Simulation summary

DFT-r2SCAN predicts that PtPdZn2 [Pmmm] (under biaxial strain of +2% in the (001) plane) (remark: doubtful: it includes the strain energy of another functional's geometry) has a strain energy E_s of 5.284 meV per atom.
DFT-PBEsol gives GeSi2O6 [C2] (under biaxial strain of +0.8% in the (100) plane) a strain energy E_s of 0.196 meV per atom and a direction-averaged in-plane stress σ_ip (positive for tension) of 0.647 GPa.
MACE-MPA-0 (machine-learned potential) gives AuTlTe2 [I-4m2] (under biaxial strain of -1.5% in the (001) plane) a strain energy E_s of 0.338 meV per atom and a direction-averaged in-plane stress σ_ip (positive for tension) of -0.104 GPa.
DFT-PBEsol gives ordered Ge0.1Si0.9 [Cm] (uniaxially strained by -2% along [010]) a strain energy E_s of 4.041 meV per atom and a uniaxial stress (tension positive) of -3.226 GPa.